Task: estimate the HISS result for an O3≡Si• dangling bond near the SiO2/Si(001) interface (depth in a-SiO2 = 3.1 Å, relative to interface 1) (remark: one site in one model; shallow levels aren't counted).
Answer: stable charge with the Fermi level at the VBM of Si 1 e and stable charge with the Fermi level at the CBM of Si 0.00 e